{"formula": "lone W ad-atom directly on TaC(100), with no layer in between", "xc": "r²SCAN+rVV10", "d(ad–C), shortest, most stable site [angstrom]": 1.91, "adatom z coordinate at its ground-state site, with the clean surface's topmost atom at z = 0 [angstrom]": 1.73, "Bader charge at the most stable site [e]": 0.44, "absolute value of the Hirshfeld-projected spin moment on the adatom, most stable site [μ_B]": 0.00}
{"formula": "a single Co adatom on Ir(111) with a quarter monolayer of C", "xc": "r²SCAN+rVV10", "remark": "the added element's arrangement is assumed", "nearest C neighbor distance in the transition-state geometry of the most favorable hop [angstrom]": 1.92, "saddle-point height over the outermost atom of the clean surface, lowest-energy hopping path [angstrom]": 1.21, "Bader partial charge at the lowest-barrier hop's transition state [e]": 0.74, "Hirshfeld spin moment (absolute value) of the diffusing adatom at the top of the lowest hopping barrier [μ_B]": 2.14}
{"formula": "isolated Co adatom on graphene under 1.5% biaxial tensile strain", "xc": "r²SCAN+rVV10", "remark": "functionals disagree on its spin", "d(ad–C), shortest, most stable site [angstrom]": 2.22, "adatom z coordinate at its ground-state site, with the clean surface's topmost atom at z = 0 [angstrom]": 1.68, "Bader charge at the most stable site [e]": 0.45, "absolute value of the Hirshfeld-projected spin moment on the adatom, most stable site [μ_B]": 2.50}